Calculated properties

Ca5Zn4Ga(101) surface (P4/mmm, no. 123), d_slab = 14.2 Å / DFT (PBEsol) / vacuum work function: 3.24 eV
Cr2ZnC (P63/mmc, no. 194) / r2SCAN meta-GGA / DOS within ~0.4 eV of E_F: 0.722 states/eV per atom / near-E_F spin polarization: 23.31 %
Hf3Ru2Ir (P4/mmm, no. 123), neutral Hf vacancy (next to 8 Ru), 24-atom cell, μ_i = μ_i(pure element) / DFT (PBEsol) / defect formation enthalpy ΔH_f: 3.42 eV
LaFeAl2O6 (R3, no. 146), substitutional F on the O site (site 1 of 2), x_F = 16.7% / DSH (remark: not the ground state; doubtful) / calculated widest band gap in the vicinity of the Fermi level: 4.795 eV
WNi2(10-10) surface (P6/mmm, no. 191), d_slab = 10.5 Å / AM05 / vacuum work function: 4.50 eV
wolframite-type ScTaO4 (P2/c), Cu substituting for Sc, 1 in 4 / DFT (PBEsol) / substitution energy E_sub: 9.18 eV
Mg2Ag3PdZn2 (Fmmm) / PET-OMat-S (machine-learned potential) / bulk elastic modulus: 82 GPa
BaCrS2(100) surface (P4/nmm, no. 129), d_slab = 6.8 Å / HSE06 hybrid DFT (remark: doubtful) / electron affinity χ: 2.88 eV